First-principles data

According to r2SCAN meta-GGA, the SrMgO2 (10-11) surface [#152] has an E_surf of 1.24 J/m2. At the r2SCAN meta-GGA level, CaMg4Ga2 [#65] shows a cell volume per atom of 22.7 Å^3/atom. According to r2SCAN+rVV10, Sc12Ni6Te [#204] has a density ρ of 4.64 g/cm^3, an energy relative to competing phases of 26 meV/atom, an energy of cohesion of 4.78 eV atom⁻¹ and a D(EF) of 0.72 per eV per atom. According to r2SCAN+rVV10, BiWSbO6 [#5] has a conduction-band effective mass of 1.48 mₑ.